Calculated properties

When the neutral tin vacancy (V_{Sn}) (site 1 of 3) in Sn3Ge4C (P3m1, trigonal) (32-atom cell, from the pure elements) is calculated with LDA (remark: doubtful: it includes the strain energy of another functional's geometry), the E_form is 1.8 eV.
We ran PBEsol on the neutral yttrium vacancy (V_{Y}) in YRuGa (P-6m2, hexagonal) (36-atom cell, from the pure elements) and found that its E_form is 3.7 eV.
We ran HSE06 on the neutral carbon vacancy (V_{C}) (site 2 of 2) in Si2CGe (Pmc2_1, orthorhombic) (32-atom cell, from the pure elements) (remark: doubtful: it includes the strain energy of another functional's geometry) and found that its E_form is 1.0 eV.
When the neutral palladium vacancy (V_{Pd}) (10-fold site) in TiPd5Sb (P4/mmm, tetragonal) (28-atom cell, from the pure elements) is calculated with HSE06 (remark: doubtful: it includes the strain energy of another functional's geometry), the E_form is 1.8 eV.
We ran HSE06 on neutral antisite gallium on the calcium sublattice (Ga_{Ca}) in Ca2ZnGa7 (P-4m2, tetragonal) (30-atom cell, from the pure elements) (remark: doubtful: it includes the strain energy of another functional's geometry) and found that its E_form is 2.5 eV.
We ran PBEsol on the neutral scandium vacancy (V_{Sc}) in ScNi2Zn (P4/mmm, tetragonal) (32-atom cell, from the pure elements) and found that its E_form is 3.4 eV.
When neutral antisite gallium on the zinc sublattice (Ga_{Zn}) in Ca6ZnGa (I4/mmm, tetragonal) (32-atom cell, from the pure elements) is calculated with optB88-vdW, the E_form is -0.3 eV.
When the neutral germanium vacancy (V_{Ge}) (next to 2 Ge and 2 Si) in Si3Ge2Sn (P1, triclinic) (48-atom cell, from the pure elements) is calculated with vdW-DF3-opt2 (remark: doubtful: it includes the strain energy of another functional's geometry), the E_form is 0.9 eV.